compound & system & theory & remark & bond dissociation energy at 0 K [eV] \\
\hline
the gas-phase dissociation MoCl4(NCMe) → MoCl4 + MeCN & NCMe: acetonitrile & ωB97M-V//ωB97X-D3(BJ) & not checked against measurements & 0.82 \\